DFT results

Within PBEsol+D3(BJ), Mg$_2$Cd$_2$S$_3$Se in Cmmm (under biaxial strain of +1% in the (010) plane) (remark: without LO-TO splitting) is found to have a highest phonon wavenumber at q = 0 (without LO–TO splitting) of 305 cm^-1. Within PBE, Sc$_3$W$_3$Sb$_2$ in Amm2 (external pressure of 2 GPa) is found to have a DOS within ~0.2 eV of E$_F$ of 0.827 states/eV per atom.